Simulation summary

## SnO$_{2}$(110) (rutile, fluorinated, F coverage 9.3 nm⁻²), top Sn atom (originally bonded to 5 O and 1 F) carrying 2 hfac (the surface has 2 F fewer), 1.29 nm² supercell
r2SCAN+rVV10 results
remark: a state may be metastable; crowded by its periodic images; sensitive to the slab's thickness
Bader charge of the Sn atom: 2.67 e
total Bader charge of the ligands: -1.19 e
outward displacement of the Sn atom: 2.99 Å
length of the Sn atom's shortest bond to the surface: 2.02 Å
number of the Sn atom's remaining bonds to the surface: 2